Computed values

Compound, System, Theory, net spin moment inside the atomic spheres of the TiCl2 at 133.52 fs [μ_B], net spin moment inside the atomic spheres of the TiCl2 at 161.01 fs [μ_B], net spin moment inside the atomic spheres of the TiCl2 at 191.89 fs [μ_B], net spin moment inside the atomic spheres of the TiCl2 at 227.66 fs [μ_B], net spin moment inside the atomic spheres of the TiCl2 at 269.77 fs [μ_B], net spin moment inside the atomic spheres of the TiCl2 at 320.02 fs [μ_B]
"Cl-modified TiN(100) (N → 3 Cl, 2.8 per nm²), initially bare", "recoil ejection of TiCl2 from the surface, kick along the outward normal to the group TiCl2 as a whole with ligands that it shared with its neighbours, which has 3 Ti-N and 5 Cl-Ti bonds to the surface and whose Ti lies 2.69 Å below the highest atom, 0.71 nm² cell at 0 K, one trajectory after a recoil of 11.29 eV", r²SCAN molecular dynamics, 1.40, 1.43, 1.39, 1.42, 1.58, 1.48